DFT results

formula  space group  theory  result  measured
stibnite-type bismuth sulphide  -  HSE  theoretical minimum direct energy gap 2.04 eV  Bi2S3 (Pnma): smallest direct gap 1.7 eV (electrodeposited film)
YAP (yttrium monoaluminate)  -  HSE  theoretical minimum direct energy gap 7.45 eV; theoretical band gap in the presence of spin-orbit coupling 7.42 eV; ρ_calc 5.37 g cm⁻³; energy above the lowest-energy combination of other phases 7 meV/atom  density 5.35 g/cm³ (perovskite, from unit-cell volume)
cesium rubidium gadolinium oxide (CsRbGd2O4)  Pmmn  HSE  theoretical minimum direct energy gap 4.74 eV; theoretical band gap in the presence of spin-orbit coupling 4.67 eV  -
silver cadmium indium selenide (AgCd2InSe4)  I-42m  HSE06+D3  theoretical minimum direct energy gap 1.25 eV; theoretical band gap in the presence of spin-orbit coupling 1.17 eV; ρ_calc 5.80 g cm⁻³; energy above the lowest-energy combination of other phases 1 meV/atom  -
Ta2FeCoSiSb  Pmn21  HSE  theoretical minimum direct energy gap 2.05 eV  -
NiCoCrNbO6  R-3  HSE  theoretical minimum direct energy gap 3.60 eV; theoretical band gap in the presence of spin-orbit coupling 3.51 eV  -
lanthanum(III) fluoride  Pnma  HSE  theoretical minimum direct energy gap 9.75 eV  LaF3 (P-3c1): band gap 10.0 eV (approximate)
Ga3VO7  R3m  HSE  theoretical minimum direct energy gap 5.02 eV  -
Li4ZnTeO6  C2/c  HSE  theoretical minimum direct energy gap 5.01 eV; ρ_calc 4.70 g cm⁻³; energy above the lowest-energy combination of other phases -6 meV/atom  -
CuCd2(BF4)2F6  P-1  HSEsol  theoretical minimum direct energy gap 2.01 eV; theoretical band gap in the presence of spin-orbit coupling 1.98 eV; ρ_calc 3.79 g cm⁻³; energy above the lowest-energy combination of other phases 69 meV/atom  -
BaCu2GeSe2S2  P3121  r²SCAN  theoretical minimum direct energy gap 1.09 eV  -
β-silver orthovanadate  -  HSE  theoretical minimum direct energy gap 2.32 eV; theoretical band gap in the presence of spin-orbit coupling 1.95 eV  -
cadmium gallium sulfide (Cd2Ga6S11)  C2  HSE  theoretical minimum direct energy gap 2.82 eV  -
Li2CaMgAl2N4  P21  r²SCAN  theoretical minimum direct energy gap 3.74 eV  -
barium cerium cadmium oxide (Ba2CeCdO5)  Ima2  HSE  theoretical minimum direct energy gap 4.06 eV  -
GeSi  P-3m1  HSE  theoretical minimum direct energy gap 0.75 eV; theoretical band gap in the presence of spin-orbit coupling 0.64 eV  Si0.5Ge0.5 (alloy, amorphous): optical gap 1.43 eV (film, hydrogenated a-Si,Ge:H, about 50 at.% Ge, magnetron sputtered, Tauc plot)